Simulation summary

| crystal | space group | functional | remark | E_f [eV per atom] |
|---|---|---|---|---|
| trigonal SnTi2Se6 | P-3m1, No. 164 | r2SCAN+D3(BJ) | - | -1.0 |
| Zn2Si2PAs3 | C2 | WC | - | -0.2 |
| trigonal Ta4W3Nb2 | P-3m1, No. 164 | hybrid DFT (HSE06) | - | -0.1 |
| Li2In | I4/mmm | DFT (PBEsol) | - | -0.3 |
| La2Co2I | P-6m2 | DFT (r2SCAN) | - | -0.6 |
| monoclinic ZnMg3S2SeTe | Pm, No. 6 | vdW-DF3-opt1 | - | -1.2 |
| Ru5Rh3 | Amm2 | DFT (r2SCAN) | - | 0.0 |
| orthorhombic Sn3Ge2Si | Imm2, No. 44 | DFT (r2SCAN) | - | 0.1 |
| orthorhombic Bi2PtSr | Cmmm, No. 65 | DFT (r2SCAN) | - | -0.7 |
| trigonal ordered Ga0.875Al0.125S | P3m1, No. 156 | r2SCAN+D3(BJ) | - | -0.9 |
| orthorhombic GaB4P4Sb | Imm2, No. 44 | SCAN | doubtful: it includes the strain energy of another functional's geometry | -0.1 |
| cubic Pd2MgSb | Fm-3m, No. 225 | DFT (PBEsol) | - | -0.6 |